We ran ωB97X-D3(BJ) on gaseous SF2⁺ (doublet, cation of: sulfur difluoride) and found that its Hirshfeld charge on the S atom is 0.83 e, its Hirshfeld charge on each F atom is 0.09 e, its Hirshfeld spin population on the S atom is 0.75 and its Hirshfeld spin population on each F atom is 0.12.
We ran ωB97X-D3(BJ) on gaseous SO⁻ (doublet, anion of: sulfur monoxide) and found that its Hirshfeld charge on the S atom is -0.52 e, its Hirshfeld charge on the O atom is -0.48 e, its Hirshfeld spin population on the S atom is 0.60 and its Hirshfeld spin population on the O atom is 0.40.
We ran ωB97X-D3(BJ) on gaseous SF5Cl (name: chloropentafluorosulfur) and found that its Hirshfeld charge on the S atom is 0.54 e, its Hirshfeld charge on each F atom is -0.10 e and its Hirshfeld charge on the Cl atom is -0.05 e.
When gaseous SO2I2⁻ (doublet, anion of: diiododioxosulfur) is calculated with ωB97X-D3(BJ), the Hirshfeld charge on the S atom is 0.35 e, the Hirshfeld charge on each O atom is -0.33 e, the Hirshfeld charge on each I atom is -0.34 e, the Hirshfeld spin population on the S atom is 0.15, the Hirshfeld spin population on each O atom is 0.01 and the Hirshfeld spin population on each I atom is 0.42.
We ran ωB97X-D3(BJ) on gaseous SF2Cl (name: chlorodifluorosulfur) and found that its Hirshfeld charge on the S atom is 0.38 e, its least positive Hirshfeld charge on one F atom is -0.15 e, its most positive Hirshfeld charge on one F atom is -0.07 e, its Hirshfeld charge on the Cl atom is -0.15 e, its Hirshfeld spin population on the S atom is 0.57 and its lowest Hirshfeld spin population on one F atom is 0.05.
When gaseous SH(OiPr)⁺ (doublet, cation of: hydrido(isopropoxo)sulfur) is calculated with ωB97X-D3(BJ) (remark: the ion is at best metastable), the Hirshfeld charge on the S atom is 0.48 e, the Hirshfeld charge on the lone H on the central S is 0.14 e, the Hirshfeld charge on the isopropoxo ligand is 0.37 e, the Hirshfeld spin population on the S atom is 0.63, the Hirshfeld spin population on the lone H on the central S is 0.02 and the Hirshfeld spin population on the isopropoxo ligand is 0.35.
When gaseous SOF2⁻ (doublet, anion of: thionyl fluoride) is calculated with ωB97X-D3(BJ), the Hirshfeld charge on the S atom is 0.17 e, the Hirshfeld charge on the O atom is -0.36 e, the Hirshfeld charge on each F atom is -0.41 e, the Hirshfeld spin population on the S atom is 0.60, the Hirshfeld spin population on the O atom is 0.33 and the Hirshfeld spin population on each F atom is 0.04.
We ran ωB97X-D3(BJ) on gaseous SH(OMe)⁻ (doublet, anion of: hydrido(methoxo)sulfur) and found that its Hirshfeld charge on the S atom is -0.47 e, its Hirshfeld charge on the lone H on the central S is 0.00 e, its Hirshfeld charge on the methoxo ligand is -0.53 e, its Hirshfeld spin population on the S atom is 0.53, its Hirshfeld spin population on the lone H on the central S is 0.01 and its Hirshfeld spin population on the methoxo ligand is 0.46.
When gaseous SBr⁻ (singlet, anion of: sulfur monobromide) is calculated with ωB97X-D3(BJ), the Hirshfeld charge on the S atom is -0.67 e and the Hirshfeld charge on the Br atom is -0.33 e.
We ran ωB97X-D3(BJ) on gaseous SOI2⁻ (doublet, anion of: diiodooxosulfur) and found that its Hirshfeld charge on the S atom is 0.24 e, its Hirshfeld charge on the O atom is -0.27 e, its Hirshfeld charge on each I atom is -0.49 e, its Hirshfeld spin population on the S atom is 0.59, its Hirshfeld spin population on the O atom is 0.37 and its Hirshfeld spin population on each I atom is 0.02.
We ran ωB97X-D3(BJ) on gaseous SO2Br (name: bromodioxosulfur) and found that its Hirshfeld charge on the S atom is 0.48 e, its Hirshfeld charge on each O atom is -0.23 e, its Hirshfeld charge on the Br atom is -0.01 e, its Hirshfeld spin population on the S atom is 0.33, its Hirshfeld spin population on each O atom is 0.17 and its Hirshfeld spin population on the Br atom is 0.32.
We ran ωB97X-D3(BJ) on gaseous SF2⁻ (doublet, anion of: sulfur difluoride) and found that its Hirshfeld charge on the S atom is -0.22 e, its Hirshfeld charge on each F atom is -0.39 e, its Hirshfeld spin population on the S atom is 0.84 and its Hirshfeld spin population on each F atom is 0.08.